First-principles data

r²SCAN+rVV10 run on AgAlSiTe4 (I-4) finished: D_calc = 5.26 g cm⁻³, decomposition energy (negative if stable) = -7 meV atom⁻¹, cohesive energy = 3.38 eV per atom